TaNbW2Se8 [P3m1], neutral Se-site vacancy (site 2 of 8), 36-atom cell, from the pure elements; HSE06 (remark: doubtful: it includes the strain energy of another functional's geometry); defect formation enthalpy ΔHf 3.6 eV
Hf2Ta4C5 [C2/m], substitutional N impurity at the C site (next to 6 Hf), 1 in 15; r2SCAN; unit cell dimension a 5.983 Å; lattice parameter b 3.453 Å; lattice constant c 14.22 Å; mean dopant-site bond length (CN = 6) 2.349 Å; relative change in mean atomic volume -0.507 %
Zr4ZnInC2 [P-6m2], Au substituting for Zn, 1 in 4; PBEsol; near-Fermi-level density of states (DOS, window half-width ≈ 0.4 eV) 0.562 states/eV per atom
Fe6CoGe [P4/mmm]; PBEsol+DMFT; largest persistent d-electron local moment in the paramagnet 2.204 Bohr magnetons; largest equal-time local magnetic moment of any d shell 2.523 Bohr magnetons
Ba2SrAg (010) surface [Pnma], 16.6 Å film; HSE06; calculated Eg 0.0 eV
TiAuAl (110) surface [I4mm], 8.3 Å film; HSE06; E_vac − EF 4.4 eV
HgTeSe2 [C2/m], free-standing 2D crystal, 1 layer; HSE06+D3; mean distance to the closest neighbouring atom 2.548 Å; distance between the outermost atomic planes 2.936 Å; unit cell dimension a 3.965 Å; lattice parameter b 6.682 Å
Al4Ta2C5 [C2/m], neutral C vacancy (next to 4 Al), 33-atom cell, from the pure elements; HSE06 (remark: doubtful: it includes the strain energy of another functional's geometry); defect formation enthalpy ΔHf 1.3 eV